DFT results

manganese–iodine neutral-atom pair in isolation, lowest-energy electronic solution found, vs. two non-interacting atoms by scalar-relativistic MP2 (remark: not checked against measurements; less sure, as one determinant describes the pair poorly) → interaction energy (1.8 Å apart) 5.596 eV, interaction energy (2 Å apart) 0.774 eV
arsenic–lead neutral-atom pair in isolation, lowest-energy electronic solution found, vs. two non-interacting atoms by scalar-relativistic LDA (remark: not checked against measurements; lacks spin-orbit coupling, which matters here) → interaction energy (1.8 Å apart) 2.770 eV, interaction energy (2 Å apart) -1.491 eV, interaction energy (2.2 Å apart) -3.043 eV